DFT results

PBE run on lonsdaleite Si, (10-10) facet, 13.3 Å film, hydrogen-capped finished: ionization energy = 4.43 eV